{"formula": "2H-LiNbS2", "sg": "P63/mmc", "xc": "an independent-particle absorption spectrum (r²SCAN+D3, shifted to HSE06's gap)", "high-frequency dielectric constant ε∞ in the independent-particle approximation": 11.17, "spread in the absorption edge across light polarizations [eV]": 0.25, "calculated energy of the absorption threshold above the fundamental gap [eV]": 0.88}
{"formula": "Cs2VOF5", "sg": "Cm", "xc": "an independent-particle absorption spectrum (r²SCAN, shifted to HSE06's gap)", "high-frequency dielectric constant ε∞ in the independent-particle approximation": 2.71, "constringence": 38.0, "calculated energy of the absorption threshold above the fundamental gap [eV]": 0.07}
{"formula": "SnSb₂Te₄", "sg": "R3̄m", "xc": "r²SCAN+rVV10 with independent particles and HSE06's gap", "high-frequency dielectric constant ε∞ in the independent-particle approximation": 41.78, "spread in the absorption edge across light polarizations [eV]": 0.06, "absorption coefficient at 589 nm [per μm]": 105.74}
{"formula": "WO₂Cl₂", "sg": "Fmm2", "xc": "an independent-particle absorption spectrum (r²SCAN+D4, shifted to HSE06's gap)", "high-frequency dielectric constant ε∞ in the independent-particle approximation": 4.47, "constringence": 11.8, "spread in the absorption edge across light polarizations [eV]": 0.23, "absorption coefficient at 350 nm [per μm]": 0.00, "calculated energy of the absorption threshold above the fundamental gap [eV]": 0.03}
{"formula": "Be₂MgP₂", "sg": "P3̄m1", "xc": "an independent-particle absorption spectrum (r²SCAN, shifted to HSE06's gap)", "high-frequency dielectric constant ε∞ in the independent-particle approximation": 8.57, "long-wavelength birefringence in the independent-particle approximation": 0.075, "zero-frequency IPA refractive index n(0)": 2.93, "spread in the absorption edge across light polarizations [eV]": 0.17, "calculated energy of the absorption threshold above the fundamental gap [eV]": 2.51}
{"formula": "cubic K2SiH6", "sg": "Fm-3m", "xc": "r²SCAN with independent particles and r²SCAN's gap", "high-frequency dielectric constant ε∞ in the independent-particle approximation": 2.98, "spread in the absorption edge across light polarizations [eV]": 0.00}
{"formula": "K2S", "sg": "Fm-3m", "xc": "r²SCAN+rVV10 with independent particles and HSE06's gap", "high-frequency dielectric constant ε∞ in the independent-particle approximation": 3.08, "constringence": 14.6, "spread in the absorption edge across light polarizations [eV]": 0.00, "absorption coefficient at 589 nm [per μm]": 0.00}
{"formula": "Ca4SbCl5", "sg": "C2/m", "xc": "r²SCAN+rVV10 with independent particles and HSE06's gap", "high-frequency dielectric constant ε∞ in the independent-particle approximation": 3.95, "spread in the absorption edge across light polarizations [eV]": 1.48, "theoretical maximum solar cell efficiency for a film 500 nm thick [%]": 23.6, "absorption coefficient at 589 nm [per μm]": 4.85}
{"formula": "Sn2SiSF6", "sg": "P1", "xc": "r²SCAN+rVV10 with independent particles and HSE06's gap", "high-frequency dielectric constant ε∞ in the independent-particle approximation": 3.74, "constringence": 13.5, "spread in the absorption edge across light polarizations [eV]": 0.09, "theoretical maximum solar cell efficiency for a film 500 nm thick [%]": 0.7, "absorption coefficient at 589 nm [per μm]": 0.00}
{"formula": "Ta₂AgNaO₆", "sg": "R3", "case": "gap: HSE06, wavelength: 1310, thickness: 500", "xc": "r²SCAN with independent particles and HSE06's gap", "high-frequency dielectric constant ε∞ in the independent-particle approximation": 4.69}
{"formula": "Rb2NiCl6", "sg": "Fm-3m", "xc": "r²SCAN+rVV10 with independent particles and r²SCAN+rVV10's gap", "high-frequency dielectric constant ε∞ in the independent-particle approximation": 5.53, "spread in the absorption edge across light polarizations [eV]": 0.00}
{"formula": "Al₁₂Sr₈O₂₁Te₂", "sg": "Cm", "xc": "r²SCAN with independent particles and HSE06's gap", "high-frequency dielectric constant ε∞ in the independent-particle approximation": 3.41, "spread in the absorption edge across light polarizations [eV]": 1.36, "theoretical maximum solar cell efficiency for a film 500 nm thick [%]": 14.6, "absorption coefficient at 589 nm [per μm]": 0.20}
{"formula": "TlSbSe₂", "sg": "R3m", "case": "gap: HSE06, wavelength: 589, thickness: 500", "xc": "r²SCAN with independent particles and HSE06's gap", "high-frequency dielectric constant ε∞ in the independent-particle approximation": 17.48}
{"formula": "CsMoO₆As", "sg": "Fddd", "xc": "r²SCAN with independent particles and HSE06's gap", "high-frequency dielectric constant ε∞ in the independent-particle approximation": 3.48, "constringence": 28.6, "spread in the absorption edge across light polarizations [eV]": 0.26, "theoretical maximum solar cell efficiency for a film 500 nm thick [%]": 0.0, "absorption coefficient at 589 nm [per μm]": 0.00}
{"formula": "K₁₆Si₇O₁₂", "sg": "P4̄3n", "xc": "r²SCAN with independent particles and HSE06's gap", "high-frequency dielectric constant ε∞ in the independent-particle approximation": 3.71, "constringence": 10.7, "spread in the absorption edge across light polarizations [eV]": 0.00, "absorption coefficient at 589 nm [per μm]": 0.00}
{"formula": "ordered SiI₀.₅Cl₀.₅", "sg": "P3m1", "xc": "r²SCAN+rVV10 with independent particles and HSE06's gap", "high-frequency dielectric constant ε∞ in the independent-particle approximation": 5.70, "spread in the absorption edge across light polarizations [eV]": 1.49, "theoretical maximum solar cell efficiency for a film 500 nm thick [%]": 21.9, "absorption coefficient at 589 nm [per μm]": 1.27}
{"formula": "Pb₂TlS₂Br", "sg": "C2/m", "case": "gap: own, wavelength: 589, thickness: 500", "xc": "r²SCAN+rVV10 with independent particles and r²SCAN+rVV10's gap", "high-frequency dielectric constant ε∞ in the independent-particle approximation": 9.06}
{"formula": "Rb2Se2", "sg": "P-62m", "xc": "an independent-particle absorption spectrum (r²SCAN+rVV10, shifted to HSE06's gap)", "high-frequency dielectric constant ε∞ in the independent-particle approximation": 3.53, "long-wavelength birefringence in the independent-particle approximation": 0.323, "zero-frequency IPA refractive index n(0)": 1.88, "calculated energy of the absorption threshold above the fundamental gap [eV]": 2.04}
{"formula": "K4HfTe4", "sg": "Pnma", "xc": "r²SCAN+rVV10 with independent particles and HSE06's gap", "high-frequency dielectric constant ε∞ in the independent-particle approximation": 4.42, "constringence": 8.4, "spread in the absorption edge across light polarizations [eV]": 0.08, "absorption coefficient at 589 nm [per μm]": 0.00}
{"formula": "CuNa₂As", "sg": "Cmcm", "case": "gap: HSE06, wavelength: 589, thickness: 500", "xc": "r²SCAN+rVV10 with independent particles and HSE06's gap", "high-frequency dielectric constant ε∞ in the independent-particle approximation": 9.06}
{"formula": "SnSbBr", "sg": "P3m1", "xc": "r²SCAN+rVV10 with independent particles and r²SCAN+rVV10's gap", "high-frequency dielectric constant ε∞ in the independent-particle approximation": 9.46, "spread in the absorption edge across light polarizations [eV]": 0.35}
{"formula": "Au₂PdCl₄", "sg": "I4/m", "xc": "r²SCAN+rVV10 with independent particles and HSE06's gap", "high-frequency dielectric constant ε∞ in the independent-particle approximation": 5.06, "spread in the absorption edge across light polarizations [eV]": 0.08, "theoretical maximum solar cell efficiency for a film 500 nm thick [%]": 20.5, "absorption coefficient at 589 nm [per μm]": 3.96}
{"formula": "Al₃CaLiN₄", "sg": "I4₁/a", "xc": "r²SCAN with independent particles and HSE06's gap", "high-frequency dielectric constant ε∞ in the independent-particle approximation": 4.32, "constringence": 28.7, "spread in the absorption edge across light polarizations [eV]": 0.15, "absorption coefficient at 589 nm [per μm]": 0.00}
{"formula": "SnSrS₂", "sg": "Pm", "xc": "r²SCAN with independent particles and vdW-DF3-opt2's gap", "high-frequency dielectric constant ε∞ in the independent-particle approximation": 11.76, "spread in the absorption edge across light polarizations [eV]": 0.64}